Computed values

β-silicon nitride, substitutional Sn impurity at the Si site, charge -2, atom: Sn with 4 N at 2.12 to 2.58 Å, part of the defect by HSE06 ΔSCF on r2SCAN geometries (remark: such values missed their lab check, which had only other elements) -> Sn 3d binding energy minus that of tin substituting for silicon in charge state 0 -2.47 eV
Ga2O3 in the amorphous phase, O atom (bonded to 3 Ga; 3.74 Å from the defect) at an O vacancy holding two H (charge +2; as one H on metal and a hydroxyl; the missing O was bonded to 3 Ga; nearest metals Ga at 1.8 Å, Ga at 1.9 Å, Ga at 2.4 Å, Ga at 3.1 Å and Ga at 3.5 Å) by LAK on r2SCAN geometries (remark: such values missed their lab check; a learned potential made the glass) -> C_Q(¹⁷O) 5.50 MHz
unsupported 5-cation-layer HfO2 (111) slab cleaved from the cubic Fm-3m phase, at -1.5% biaxial strain, bare, held to its symmetry by r2SCAN+rVV10 (remark: not checked against measurements) -> energy of the corresponding bulk at the same strain with respect to unstrained monoclinic (P21/c) bulk 218.8 meV per cation
gas-phase dissociative ionization e⁻ + CoH(chd) → Co(chd)⁺ + H + 2 e⁻, chd: 1,3-cyclohexadiene by r2SCAN-D4//ωB97X-D3(BJ) (remark: not checked against measurements) -> minimum energy thermochemically required for the reaction at 0 K 9.15 eV
Pt5Ga3 intermetallic in Cmmm, r2SCAN cell and atomic positions, with b > a > c by LAK + Boltzmann transport with a constant mean free path (remark: the same calculation in r2SCAN missed its lab check; the lattice has imaginary phonons at 295 K in one or more functionals; so anisotropic that a polycrystal's value can lie far from the mean) -> apparent carrier density 1/(e·abs(⟨RH⟩)) at 295 K 2.10 ×10²² cm⁻³, Hall mobility per nm of mean free path at 295 K 2.04 cm² V⁻¹ s⁻¹
α-cristobalite SiO2(101) with 4.9 F per nm², etch step (*O)SiF3 + COF2(g) → *OCOF + SiF4(g) (COF2 breaking the last Si-O back bond; once the site has reacted with 2 HF), 1.63 nm² cell by HSE06-D3(BJ)//r2SCAN+rVV10 (remark: r2SCAN+rVV10 missed its lab check on barriers) -> barrier height ΔE‡ above the adsorbed pre-reaction complex 2.21 eV, barrier height relative to the separated reactants 1.84 eV, activation energy of the reverse reaction starting from the adsorbed products 2.11 eV
N on O's site in amorphous In-Ga-Zn oxide (In:Ga:Zn = 3:1:2), at an O site originally bonded to In at 2.07 Å, In at 2.13 Å, In at 2.15 Å by HISS (remark: a learned potential made the glass; not checked against measurements, and a related check on crystals missed; a single hole may be bound too weakly; one site in one model; includes a lasting rearrangement of the glass) -> effective U of the defect 1.53 eV
amorphous In-Ga-Zn oxide (In:Ga:Zn = 2:2:1), O atom (neighbours In at 2.09 Å (which has 6 O), In at 2.14 Å (6 O), In at 2.15 Å (5 O), Zn at 2.15 Å (5 O)), defect-free, quenched sample 2 by DFT-r2SCAN (remark: not checked against measurements; a learned potential made the glass) -> O 1s XPS binding energy shift (initial-state approximation) referenced to the mean of all O sites in the defect-free film 0.16 eV
gas-phase dissociative ionization e⁻ + AlBr3(NHMe2) → AlBr3⁺ + HNMe2 + 2 e⁻ by r2SCAN-D4//ωB97X-D3(BJ) (remark: not checked against measurements) -> minimum energy thermochemically required for the reaction at 0 K 12.03 eV
an isolated pair of neutral Rh and Os atoms, lowest electronic state found, relative to the separate atoms by scalar-relativistic CCSD(T) (remark: not checked against measurements; lacks spin-orbit coupling, which matters here) -> interaction energy at a separation of 1.8 Å 0.720 eV
diamond cubic Si in Fd-3m, C on Si's site next to interstitial Ni, charge 0, Cs symmetry, local vibrational mode: the highest of 3 found about its light atoms by HSE06 at r2SCAN's lattice (remark: further local modes may be missing) -> ω_harm (64-site cell, 1 k-point) 626 1/cm
Hf0.5Zr0.5O2 in the polar orthorhombic Pca2_1 phase, film orientation (001), biaxial strain -3%, alloy model: one Hf16Zr16O64 SQS, domain state: single, tensor axes: 1 = long axis, 3 = P direction from the fluorite reference by DFT-r2SCAN (remark: not checked against measurements) -> elastic stiffness C44 97 GPa, elastic stiffness C55 108 GPa, elastic stiffness C66 160 GPa